Simulation summary

Mg₂WIr₅B₂ (P4/mbm)
functional: DFT-r2SCAN
average Bader volume of Mg: 5.2 Å³
average Bader volume of W: 13.3 Å³
average Bader volume of Ir: 19.5 Å³
average Bader volume of B: 6.3 Å³

InGa3 (Cmcm)
functional: DFT-r2SCAN
average Bader volume of In: 23.2 Å³
average Bader volume of Ga: 19.4 Å³

LaGa₃ (C2/m)
functional: DFT-r2SCAN
average Bader volume of La: 23.5 Å³
average Bader volume of Ga: 20.9 Å³

Sr₂NiB₁₀ (Pbam)
functional: DFT-r2SCAN
average Bader volume of Sr: 15.7 Å³
average Bader volume of Ni: 11.6 Å³
average Bader volume of B: 9.3 Å³